DFT results

Crystal; Symmetry; System; Functional; Remark; Surface formation energy [J/m2]
(11-20) rhombohedral KGdS2 surface; #166; 8.1 Å thick; r2SCAN; doubtful: it includes the strain energy of another functional's geometry; 0.74
(010) monoclinic InGa2As2Sb surface; #8; 6.3 Å thick; r²SCAN+D4; -; 0.72
(11-20) hexagonal BaPtBi surface; #194; 4.7 Å thick; PBEsol; -; 0.52
IrCo2NiGa4; R-3m; (10-10) surface, 3.6 Å film; vdW-DF-C09; doubtful: it includes the strain energy of another functional's geometry; 2.15